DFT results

Q: What does DFT-r2SCAN give for the (110) face of PdRu2Hf3 [P4/mmm] (9.0 Å thick layer)?
A: The surface energy per unit area is 2.01 J m-2.

Q: What does vdW-DF-C09 give for the (001) surface of ZrTiN [C2/m] (4.9 Å film) (remark: doubtful: it includes the strain energy of another functional's geometry)?
A: The surface energy per unit area is 2.27 J m-2.

Q: What does BLYP give for the (100) face of Ni2LaSbN [Cmcm] (7.5 Å thick layer)?
A: The surface energy per unit area is 0.89 J m-2.

Task: estimate the PET-MAD-S 1.6 (machine-learned potential) result for the (001) face of Fr5HF4 [I4/m] (6.1 Å thick layer).
Answer: surface energy per unit area 0.05 J m-2

Task: estimate the DFT-r2SCAN result for the (010) face of AlScGe [Cmcm] (19.6 Å thick layer).
Answer: surface energy per unit area 1.35 J m-2

Task: estimate the DFT-HSE06 result for the (0001) face of CoFe4 [P-3m1] (19.2 Å thick layer) (remark: doubtful: it includes the strain energy of another functional's geometry).
Answer: surface energy per unit area 2.94 J m-2

Task: estimate the DFT (LDA) result for the (010) face of ordered Mg0.5Cd0.5Se [Cm] (8.5 Å thick layer) (remark: doubtful: it includes the strain energy of another functional's geometry).
Answer: surface energy per unit area 0.54 J m-2

Task: estimate the DFT-r2SCAN result for the (100) face of ZnNa2PH [P2_1/m] (17.9 Å thick layer).
Answer: surface energy per unit area 0.31 J m-2